Simulation summary

With HSE06, we obtain for a carbon–silicon divacancy in 3C-carborundum (3C polytype, charge -1, spin 1/2, about Cs symmetry, nucleus: C with 4 Si at 1.88 to 1.91 Å, 2.94 Å from the atom with the most spin) an A_iso(¹³C) of 15.4 MHz, a dipolar ¹³C hyperfine coupling constant T (A∥ = a_iso + 2T) of 3.36 MHz, an integrated spin magnetization in the atom's Voronoi volume of 0.031 electrons, a s contribution to the site's PAW-sphere spin magnetisation of 0.003 electrons and a local p-channel spin population (PAW-sphere projection) of 0.017 electrons.